{"formula": "Al3AsSb2", "sg": "P-4m2", "xc": "OFR2", "volume [Å³ per atom]": 27}
{"formula": "Al2B", "sg": "P-3m1", "xc": "PET-OMat-S (machine-learned potential)", "volume [Å³ per atom]": 13}
{"formula": "trigonal Sr3S2Te", "sg": "P-3m1", "case": "fixed Ba3S2Te cell", "xc": "TASK", "theoretical band gap [eV]": 3.5}
{"formula": "rhombohedral AlInPSb", "sg": "R3m", "xc": "HSE06", "theoretical band gap [eV]": 0.2}
{"formula": "ZnTe", "case": "+1.5% [110]/[001] shear strain", "xc": "r2SCAN", "energy relative to the unstrained cell [meV/atom]": 0.695, "shear stress [GPa]": 0.506}
{"formula": "tetragonal InSrLa2", "sg": "P4/mmm", "xc": "PBEsol", "formation energy [eV per atom]": -0.2}
{"formula": "trigonal PtRbO6Cl", "sg": "P312", "xc": "PBEsol", "bulk modulus [GPa]": 65}
{"formula": "SrNiMn2", "sg": "R3m", "xc": "rev-vdW-DF2+SOC", "remark": "not the ground state", "net magnetic moment [μB per atom]": 1.9}
{"formula": "Ti4PN2S", "sg": "P-6m2", "xc": "PBEsol", "density of states within about 0.2 eV of the Fermi level [states/eV per atom]": 0.375, "shear modulus (Hill average) [GPa]": 138.7, "Young's modulus (Hill average) [GPa]": 340.1, "elastic constant C11 [GPa]": 352.4, "elastic constant C12 [GPa]": 104.9, "elastic constant C13 [GPa]": 144.3}
{"formula": "orthorhombic PdPt5", "sg": "Cmmm", "case": "+3% [001]/[100] shear strain", "xc": "PBEsol", "density of states within about 0.2 eV of the Fermi level [states/eV per atom]": 1.748, "energy relative to the unstrained cell [meV/atom]": 3.437, "shear stress [GPa]": 2.530}
{"formula": "2H-SiC", "sg": "P63mc", "case": "+1.2% uniaxial strain along [1-100]", "xc": "HSE06", "theoretical smallest direct gap [eV]": 5.012, "experiment": "unstrained SiC (cubic, F-43m): smallest direct gap = 6.0 eV (300 K)"}
{"formula": "Pb3SrNb2O9", "sg": "P-3m1", "xc": "LDA", "remark": "doubtful", "hole mass (harmonic mean over directions) [m_e]": 0.555}
{"formula": "AlPSSe3", "sg": "P1", "xc": "PBEsol", "volume [Å³ per atom]": 25}
{"formula": "TiNbSi2As2", "sg": "P4mm", "xc": "PBEsol", "resistivity times mean free path, ρλ (in the basal plane) [10⁻¹⁶ Ω m²]": 15.49, "resistivity times mean free path, ρλ (along c) [10⁻¹⁶ Ω m²]": 51.14, "Poisson's ratio (Hill average)": 0.207, "longitudinal speed of sound in a polycrystal [km/s]": 6.968, "transverse speed of sound in a polycrystal [km/s]": 4.234, "elastic Debye temperature [K]": 557.7}
{"formula": "tetragonal Sn2Mn2Y", "sg": "I4/mmm", "case": "fixed YMn2Ge2 cell", "xc": "BEEF-vdW", "net magnetic moment [μB per atom]": 0.8}
{"formula": "AgInSe2O8", "sg": "C2/m", "xc": "PET-MAD-S 1.6 (machine-learned potential)", "lowest optical phonon at the zone centre (negative if imaginary) [cm⁻¹]": 32.41}
{"formula": "orthorhombic TaSr2NO3", "sg": "Cmcm", "xc": "LDA", "theoretical band gap [eV]": 0.9}
{"formula": "monoclinic Si2SnGe", "sg": "Cc", "case": "under uniaxial strain of -2% in the [001] direction", "xc": "HSE06", "remark": "without LO-TO splitting", "highest zone-center phonon frequency [cm⁻¹]": 505}
{"formula": "monoclinic AuKCsSb", "sg": "P21/m", "case": "2 GPa", "xc": "PBEsol", "volume [Å³ per atom]": 33}
{"formula": "MoGaOCl4", "sg": "C2", "xc": "r2SCAN+rVV10", "theoretical band gap [eV]": 0.5}
{"formula": "rhombohedral Al4BAs3Bi2", "sg": "R3m", "xc": "PBEsol", "density of states within about 0.2 eV of the Fermi level [states/eV per atom]": 0.100}
{"formula": "InAu2Bi", "sg": "Pm", "case": "at 8 GPa", "xc": "MACE-MPA-0 (machine-learned potential)", "remark": "doubtful: it relaxed to a cell whose proportions differ from the given one's by over 8%; without LO-TO splitting", "highest zone-center phonon frequency [cm⁻¹]": 141}
{"formula": "tetragonal Cu2BaAs2", "sg": "P4/nmm", "case": "+2.4% [001]/[100] shear strain", "xc": "PET-OMAD-S (machine-learned potential)", "remark": "without LO-TO splitting", "highest zone-center phonon frequency [cm⁻¹]": 191}
{"formula": "tetragonal CdAgNaGeSe4", "sg": "I-4", "xc": "DD-RSH-CAM", "theoretical smallest direct gap [eV]": 2.338}